Simulation summary

Task: estimate the PBE result for the FeLiAs(100) surface in P4/nmm (7.6 Å film).
Answer: electron work function 4.1 eV

Q: What does PBE+D3(BJ) give for ordered Sn0.125Ge0.125Si0.75O2 in C2 (remark: doubtful: it includes the strain energy of another functional's geometry)?
A: The enthalpy of formation is -2.4 eV/atom.

Task: estimate the PBE+D3(BJ) result for the I_S defect in HfSSe in P-3m1 (1 in 8) (remark: doubtful).
Answer: total spin magnetic moment of the cell 0.469 μB and maximum spin magnetic moment on a single atom 0.080 μB

Q: What does TPSS give for InGa2N3 in P63mc?
A: The computed largest spacing between adjacent energy levels near the Fermi level is 0.394 eV and the computed highest occupied to lowest unoccupied eigenvalue gap is 0.394 eV.

Q: What does LDA give for the Zn_Cu defect in Zr2Cu in I4/mmm (1 in 9)?
A: The D(E) averaged from about 0.4 eV below to about 0.4 eV above EF is 0.731 states/eV per atom.

Task: estimate the LDA+U result for SnCuO2 in P4mm.
Answer: D(E) averaged from about 0.2 eV below to about 0.2 eV above EF 0.424 states/eV per atom and average band velocity magnitude at EF 3.361 10⁵ m/s

Task: estimate the Buckingham (force field) result for the (010) surface of brookite TiO2 in Pbca (9.2 Å film).
Answer: surface energy 2.2 J/m^2
As measured, TiO2 (brookite, Pbca) has a mean surface energy of 1 J/m² (calorimetry).

Q: What does r2SCAN give for the Ta2CS(11-20) surface in R-3m (11.3 Å film)?
A: The electron work function is 4.0 eV.

Q: What does r2SCAN+D3(BJ) give for a two-dimensional structure of MoSeS in C2/m (1 layer)?
A: The enthalpy of formation is -0.8 eV/atom.

Q: What does PBEsol give for a neutral N vacancy (site 4 of 8) in SiGe5N8 in Pm (28-atom cell, from the pure elements) (remark: doubtful: it includes the strain energy of another functional's geometry)?
A: The E_form is 2.9 eV.

Task: estimate the AM05 result for the rutile WO2(100) surface (12.5 Å film).
Answer: D(E) averaged from about 0.2 eV below to about 0.2 eV above EF 0.279 states/eV per atom

Q: What does MACE-MPA-0 (machine-learned potential) give for the neutral Pd_Se defect in Pd3LaSe4 in Pm-3n (32-atom cell, from the pure elements)?
A: The E_form is 2.0 eV.

Q: What does PBE give for the (110) surface of LaAlGe in I41md (4.5 Å film)?
A: The D(E) averaged from about 0.2 eV below to about 0.2 eV above EF is 0.303 states/eV per atom.

Task: estimate the WC result for the Al2Co(001) surface in I4/mmm (8.3 Å film).
Answer: D(E) averaged from about 0.2 eV below to about 0.2 eV above EF 1.076 states/eV per atom

Task: estimate the PBE+D3(BJ) result for As substituting for Se (site 6 of 6) in HfZrSnSe6 in P3m1 (1 in 24).
Answer: length of lattice vector a 3.762 Å, lattice constant c 17.97 Å, average distance from the impurity site to the 3 nearest atoms 2.664 Å and relative change in mean atomic volume -1.237 %

Task: estimate the PBE result for the PbGeO4(010) surface in Cmmm (10.3 Å film).
Answer: surface energy 0.7 J/m^2

Q: What does PBE give for the Al_Si defect (site 1 of 2) in ordered Si0.75Ge0.25O2 in C2 (1 in 12)?
A: The total spin magnetic moment of the cell is 1 μB and the maximum spin magnetic moment on a single atom is 0.187 μB.

Q: What does LDA give for a neutral Mg-on-Zn antisite in MgZn3O4 in P-43m (32-atom cell, from the pure elements) (remark: doubtful: it includes the strain energy of another functional's geometry)?
A: The E_form is -2.4 eV.

Q: What does PBEsol give for the HfIn2MgO6(11-20) surface in P-3m1 (5.2 Å film)?
A: The electron affinity χ is 3.8 eV.

Q: What does PBEsol give for AlFeLa2O6 in R-3 (remark: not the ground state)?
A: The maximum spin magnetic moment on a single atom is 3.963 μB.

Q: What does PBE+D3(BJ) give for the neutral Sn_S defect (next to 2 Nb and 1 Sn) in SnNbS4 in P2/m (24-atom cell, from the pure elements)?
A: The E_form is 0.6 eV.

Q: What does PBE give for the Ge_Ga defect in beta-GaCo (1 in 16)?
A: The D(E) averaged from about 0.4 eV below to about 0.4 eV above EF is 0.599 states/eV per atom, the DOS spin polarization near EF is 17.84 %, the total spin magnetic moment of the cell is 3.674 μB and the maximum spin magnetic moment on a single atom is 0.272 μB.

Task: estimate the PBEsol0 result for Mg7SeTe6 in R-3m.
Answer: computed largest spacing between adjacent energy levels near the Fermi level 1.742 eV and computed highest occupied to lowest unoccupied eigenvalue gap 1.742 eV

Task: estimate the r2SCAN+D3(BJ) result for a two-dimensional structure of ordered SnS1.5Se0.5 in Cm (1 layer).
Answer: computed lowest direct band-gap energy E_dir 1.532 eV

Q: What does EAM (force field) give for the D03 CoFe3(110) surface in Fm-3m (8.0 Å film)?
A: The surface energy is 1.6 J/m^2.

Q: What does HSE06@PBE give for the ordered Mg0.5Zn0.5O(010) surface in Pmc21 (11.4 Å film)?
A: The electron affinity χ is 4.0 eV.

Task: estimate the PBE+D3(BJ) result for the neutral Te_i defect in Pt3Se4Te2 in P-3m1 (36-atom cell).
Answer: displacement d_max of the most displaced host atom 0.830 Å

Task: estimate the optB88-vdW result for a sheet of SnSSe in Cm (1 layer) (remark: doubtful: it includes the strain energy of another functional's geometry).
Answer: enthalpy of formation -0.4 eV/atom

Q: What does PBE0 give for the neutral O_i defect in BAs in I-4m2 (under -0.8% of biaxial strain in the (001) plane, 32-atom cell)?
A: The computed largest spacing between adjacent energy levels near the Fermi level is 2.367 eV and the computed highest occupied to lowest unoccupied eigenvalue gap is 2.367 eV.
Experiment gives undoped BAs (zincblende, F-43m) a band gap of 1.82 eV.

Task: estimate the PBEsol result for the ordered W0.5Mo0.5(010) surface in Cmmm (9.0 Å film) (remark: doubtful: it includes the strain energy of another functional's geometry).
Answer: surface energy 3.3 J/m^2

Task: estimate the PET-OMAD-S+D3(BJ) (machine-learned potential) result for a two-dimensional structure of ordered W0.5Mo0.5SSe in Pm (3 layers).
Answer: cleavage energy Ecl 0.9 J/m^2

Q: What does r2SCAN+rVV10 give for Mo2WO9 in Cmmm?
A: The enthalpy of formation is -2.1 eV/atom.